Calculated properties

revTPSS run on TaZrC in No. 156 finished: density of states within about 0.2 eV of the Fermi level = 0.973 states/eV per atom, mean Fermi velocity = 2.890 10⁵ m/s
RPBE run on FeB4 in Pnnm, at 7.5 GPa finished: density of states within about 0.2 eV of the Fermi level = 0.335 states/eV per atom